aqueous cleavage of the Si-Si bond of SiH2(NH2)-SiH3 (a cluster model of silicon-rich nitride) by water, +3 explicit H2O, pure H2O, associative, not the lowest path found | ωB97M-V/SMD//B3LYP-D4 (remark: this method missed its lab check) | free energy of activation ΔG_act (25 °C, max. rise from reactants or any prior minimum): 72.0 kJ mol⁻¹
the aqueous cleavage of the Ti-O bond of Ti(OH)F2-OTi(OH)3 (a cluster model of TiO2) by acid hydrolysis with H3O⁺, 3 further explicit waters, etchant at 1 mol/L, hydrolysis | r2SCAN-D4/SMD//B3LYP-D4 (remark: this method missed its lab check; the metal has fewer neighbors than in many solids, so may react far more easily than its film; the metal may hold too few waters; ωB97M-V's barriers on metals are below measured ones; forms with a further bridge, which can be much lower, were left out) | free energy of activation ΔG_act (25 °C, max. rise from reactants or any prior minimum): 48.0 kJ mol⁻¹ | log10 of the pseudo-first-order Eyring rate constant per bond in s⁻¹ at 25 °C and 1 mol/L etchant: 4.4
aqueous cleavage of the Si-C bond of Si(OH)3-C2H5 (a cluster model of a low-k film, as made or after a plasma) by acid hydrolysis with H3O⁺, explicit solvation by 3 extra waters, 1 molar etchant, dissociative channel | DLPNO-CCSD(T)/CBS//B3LYP-D4 plus ωB97M-V/SMD solvation (remark: this method missed its lab check; probably too high, as the hydronium must stay beside the bond) | free energy of activation ΔG_act (25 °C, max. rise from reactants or any prior minimum): 179.3 kJ mol⁻¹ | log10 of the pseudo-first-order Eyring rate constant per bond in s⁻¹ at 25 °C and 1 mol/L etchant: -18.6
the aqueous cleavage of the Si-O bond of Si(OH)3-OSiH3 (a cluster model of SiO2) by H3PO4, 6 further explicit waters, etchant at 1 mol/L, an alternative to the lowest path found, associative path | ωB97M-V/C-PCM//B3LYP-D4 (remark: this method missed its lab check) | free energy of activation ΔG_act (25 °C, max. rise from reactants or any prior minimum): 83.5 kJ mol⁻¹
Si(OH)3-F + H3O⁺(aq) (acid hydrolysis, Si–F cleavage), 4 additional explicit H₂O, etchant at 1 mol L⁻¹, associative reaction path | ωB97M-V/C-PCM//B3LYP-D4 (remark: this method missed its lab check; probably too high, as the hydronium must stay beside the bond) | free energy of activation ΔG_act (25 °C, max. rise from reactants or any prior minimum): 104.0 kJ mol⁻¹ | log10 of the pseudo-first-order Eyring rate constant per bond in s⁻¹ at 25 °C and 1 mol/L etchant: -5.4
breaking of the Sc-N bond in a cluster model of ScN, ScCl2(H2O)-NHSc(OH)2(H2O), on reaction with OH⁻ in the aqueous phase, 3 extra explicit H2O, [etchant] = 1 M, hydrolysis pathway | ωB97M-V/SMD//B3LYP-D4 (remark: this method missed its lab check; the metal has fewer neighbors than in many solids, so may react far more easily than its film; the metal may hold too few waters; ωB97M-V's barriers on metals are below measured ones; forms with a further bridge, which can be much lower, were left out) | free energy of activation ΔG_act (25 °C, max. rise from reactants or any prior minimum): 54.0 kJ mol⁻¹ | log10 of the pseudo-first-order Eyring rate constant per bond in s⁻¹ at 25 °C and 1 mol/L etchant: 3.3
the aqueous cleavage of the Ge-O bond of Ge(OH)F2-OSiH3 (a cluster model of SiGe's oxide) by water, 3 further explicit waters, in pure water, associative path | PBE0-D3(BJ)/SMD//B3LYP-D4 (remark: this method missed its lab check) | effective activation Gibbs energy at 25 °C (maximum rise above the lowest preceding minimum, reactants and off-path minima included): 33.6 kJ mol⁻¹ | base-10 logarithm of the per-bond Eyring rate (s⁻¹) in neat water at 25 °C: 6.9
aqueous-phase attack of the H2F3⁻ ion that cleaves the Si–N bond of Si(NH2)2(OH)-NH2 (a cluster representing silicon nitride), 1 M etchant, 3 more waters treated explicitly, associative channel, distinct from the lowest-lying path found | PBE0-D3(BJ)/SMD//B3LYP-D4 (remark: this method missed its lab check; ωB97M-V's Si-N barriers are far below those from measured etch rates) | free energy of activation ΔG_act (25 °C, max. rise from reactants or any prior minimum): 31.9 kJ mol⁻¹
tin silicate model compound SiF3-OSn(OH)3 undergoing Si–O cleavage by HF2⁻ in aqueous medium, 1 M etchant, 3 more waters treated explicitly, associative channel, distinct from the lowest-lying path found | PBE0-D3(BJ)/SMD//B3LYP-D4 (remark: this method missed its lab check; the metal has fewer neighbors than in many solids, so may react far more easily than its film; the metal may hold too few waters; forms with a further bridge, which can be much lower, were left out) | free energy of activation ΔG_act (25 °C, max. rise from reactants or any prior minimum): 41.3 kJ mol⁻¹
In–O bond cleavage in the In silicate cluster model [In(OH)3-OSi(OH)3]⁻ by HF2⁻ in aqueous solution, pathway with the entering group first bound to the metal, at 1 M etchant with 3 more explicit waters | ωB97M-V/C-PCM//B3LYP-D4 (remark: this method missed its lab check; continuum solvation is poor at so high a charge; the metal has fewer neighbors than in many solids, so may react far more easily than its film; the metal may hold too few waters; ωB97M-V's barriers on metals are below measured ones; forms with a further bridge, which can be much lower, were left out) | free energy of activation ΔG_act (25 °C, max. rise from reactants or any prior minimum): 28.2 kJ mol⁻¹ | log10 of the pseudo-first-order Eyring rate constant per bond in s⁻¹ at 25 °C and 1 mol/L etchant: 7.8
HF attack on the B-O bond of the [B(OH)3-OSiH3]⁻ cluster, a model of borosilicate glass, in water, explicit solvation by 3 extra waters, 1 molar etchant, dissociative channel | PBE0-D3(BJ)/SMD//B3LYP-D4 (remark: this method missed its lab check) | free energy of activation ΔG_act (25 °C, max. rise from reactants or any prior minimum): 40.5 kJ mol⁻¹ | log10 of the pseudo-first-order Eyring rate constant per bond in s⁻¹ at 25 °C and 1 mol/L etchant: 5.7
Si–O bond scission in Si(CH3)(OH)2–OSiH3 (low-k SiCOH cluster model) by H3PO4 together with H3O⁺ in water, direct mechanism without adduct formation, not the lowest-energy route found, 3 extra explicit waters, 1 mol L⁻¹ pre-associated etchant | PBE0-D3(BJ)/SMD//B3LYP-D4 (remark: this method missed its lab check) | free energy of activation ΔG_act (25 °C, max. rise from reactants or any prior minimum): 77.5 kJ mol⁻¹
Si–O bond cleavage in the titanium silicate cluster model SiF3–OTi(OH)3 by F⁻ in aqueous solution, 3 additional explicit H₂O, etchant at 1 mol L⁻¹, associative reaction path | ωB97M-V/SMD//B3LYP-D4 (remark: this method missed its lab check; the metal has fewer neighbors than in many solids, so may react far more easily than its film; the metal may hold too few waters; forms with a further bridge, which can be much lower, were left out) | free energy of activation ΔG_act (25 °C, max. rise from reactants or any prior minimum): 41.9 kJ mol⁻¹ | log10 of the pseudo-first-order Eyring rate constant per bond in s⁻¹ at 25 °C and 1 mol/L etchant: 5.5
Si–N bond cleavage in the silicon nitride cluster model Si(NH2)2(OH)-NH2 by HF with H3PO4 in aqueous solution, 1 M pre-complexed etchant, +3 explicit H2O, associative route, alternative to the lowest route found | PBE0-D3(BJ)/SMD//B3LYP-D4 (remark: this method missed its lab check; ωB97M-V's Si-N barriers are far below those from measured etch rates) | free energy of activation ΔG_act (25 °C, max. rise from reactants or any prior minimum): 43.0 kJ mol⁻¹
GeH2(SiH3)-H + CH3CO3H + HF in water, oxidation at the Ge-H bond (cluster model of SiGe), microsolvated by 3 additional waters, 1 M etchant with its components preassociated, oxidation in a single step | ωB97M-V/SMD//B3LYP-D4 (remark: this method missed its lab check; B3LYP-D4 and ωB97M-V disagree, so the saddle may be misplaced; probably too high, as this functional overestimates saddles with a long O-O bond; ωB97M-V's barriers for Ge and SiGe are far above those from measured etch rates) | free energy of activation ΔG_act (25 °C, max. rise from reactants or any prior minimum): 130.7 kJ mol⁻¹ | log10 of the per-bond transition state theory rate in s⁻¹ at 25 °C with 1 M preformed etchant complex: -10.1
aqueous-phase hydrolysis of the Si-Ge linkage by water in the SiH2(GeH3)-GeH3 cluster representing SiGe, cluster-continuum, 1 added explicit waters, pure H2O, direct pathway without adduct intermediate | r2SCAN-D4/SMD//B3LYP-D4 (remark: this method missed its lab check; ωB97M-V's barriers for Ge and SiGe are far above those from measured etch rates) | free energy of activation ΔG_act (25 °C, max. rise from reactants or any prior minimum): 136.5 kJ mol⁻¹ | base-10 logarithm of the per-bond Eyring rate (s⁻¹) in neat water at 25 °C: -11.1
the aqueous cleavage of the In-As bond of In(OH)2(H2O)-AsH2 (a cluster model of InAs) by OH⁻, 4 further explicit waters, etchant at 1 mol/L, an alternative to the lowest path found, hydrolysis | ωB97M-V/C-PCM//B3LYP-D4 (remark: this method missed its lab check; the metal has fewer neighbors than in many solids, so may react far more easily than its film; the metal may hold too few waters; ωB97M-V's barriers on metals are below measured ones) | free energy of activation ΔG_act (25 °C, max. rise from reactants or any prior minimum): 158.2 kJ mol⁻¹
breaking of the Sn-O bond in a cluster model of SnO, Sn(OH)-OSnOH, on reaction with OH⁻ in the aqueous phase, 3 extra explicit H2O, [etchant] = 1 M, hydrolysis pathway | ωB97M-V/C-PCM//B3LYP-D4 (remark: this method missed its lab check; rough, as its top isn't a saddle; the metal has fewer neighbors than in many solids, so may react far more easily than its film; the metal may hold too few waters; ωB97M-V's barriers on metals are below measured ones; forms with a further bridge, which can be much lower, were left out) | free energy of activation ΔG_act (25 °C, max. rise from reactants or any prior minimum): 37.8 kJ mol⁻¹ | log10 of the pseudo-first-order Eyring rate constant per bond in s⁻¹ at 25 °C and 1 mol/L etchant: 6.2
H3PO4-mediated Si–O bond scission in the SiO2 model cluster SiF3-OSiH3 in water, 6 additional explicit H₂O, etchant at 1 mol L⁻¹, associative reaction path | r2SCAN-D4/SMD//B3LYP-D4 (remark: this method missed its lab check) | free energy of activation ΔG_act (25 °C, max. rise from reactants or any prior minimum): 39.2 kJ mol⁻¹ | log10 of the pseudo-first-order Eyring rate constant per bond in s⁻¹ at 25 °C and 1 mol/L etchant: 5.9
OH⁻-induced Si–O bond scission in Si(CH3)(OH)2–OSiH3 (low-k OSG cluster model) in aqueous solution, 2 additional explicit H₂O, etchant at 1 mol L⁻¹, associative reaction path | ωB97M-V/C-PCM//B3LYP-D4 (remark: this method missed its lab check) | free energy of activation ΔG_act (25 °C, max. rise from reactants or any prior minimum): 47.9 kJ mol⁻¹ | log10 of the pseudo-first-order Eyring rate constant per bond in s⁻¹ at 25 °C and 1 mol/L etchant: 4.4
Ge-Ge bond of the germanium cluster model GeH(GeH3)(OH)-GeH3 undergoing oxidation by peroxyacetic acid plus HF in aqueous solution, extra explicit H2O: 3, etchant: 1 M and preassociated, oxidation: multistep | ωB97M-V/C-PCM//B3LYP-D4 (remark: this method missed its lab check; B3LYP-D4 and ωB97M-V disagree, so the saddle may be misplaced; probably too high, as this functional overestimates saddles with a long O-O bond; ωB97M-V's barriers for Ge and SiGe are far above those from measured etch rates) | free energy of activation ΔG_act (25 °C, max. rise from reactants or any prior minimum): 120.0 kJ mol⁻¹ | log10 of the per-bond transition state theory rate in s⁻¹ at 25 °C with 1 M preformed etchant complex: -8.2
aqueous reaction SnF3-OSi(OH)3 + HCl (Sn–O cleavage, Sn silicate cluster model), route starting with metal binding of the new group, in 1 M pre-associated etchant with 3 extra explicit solvent waters | r2SCAN-D4/SMD//B3LYP-D4 (remark: this method missed its lab check; the metal has fewer neighbors than in many solids, so may react far more easily than its film; the metal may hold too few waters; ωB97M-V's barriers on metals are below measured ones; forms with a further bridge, which can be much lower, were left out) | free energy of activation ΔG_act (25 °C, max. rise from reactants or any prior minimum): 49.3 kJ mol⁻¹ | log10 of the per-bond transition state theory rate in s⁻¹ at 25 °C with 1 M preformed etchant complex: 4.1
the aqueous cleavage of the Si-O bond of Si(OH)2F-OSi(OH)3 (a cluster model of SiO2) by HF2⁻, 3 further explicit waters, etchant at 1 mol/L, associative path | ωB97M-V/SMD//B3LYP-D4 (remark: this method missed its lab check) | free energy of activation ΔG_act (25 °C, max. rise from reactants or any prior minimum): 40.3 kJ mol⁻¹ | log10 of the pseudo-first-order Eyring rate constant per bond in s⁻¹ at 25 °C and 1 mol/L etchant: 5.7
aqueous oxidation of the Si-Si bond of SiH(NH2)2-SiH3 (a cluster model of silicon-rich nitride) by HO2⁻, explicit solvation by 3 extra H2O, etchant conc. 1 M, nonconcerted oxidation, alternate mechanism to the lowest found | PBE0-D3(BJ)/SMD//B3LYP-D4 (remark: this method missed its lab check) | free energy of activation ΔG_act (25 °C, max. rise from reactants or any prior minimum): 37.5 kJ mol⁻¹